Simulation summary

| compound | system | functional | Wiberg bond order of the Cu–I bond | WBI for the Cu–O<sub>water</sub> bond |
|---|---|---|---|---|
| [CuI<sub>2</sub>(H<sub>2</sub>O)]⁻ in aqueous solution | distorted trigonal planar, singlet | ωB97M-V/SMD//B3LYP-D4 with no outer waters | 0.33 | 0.06 |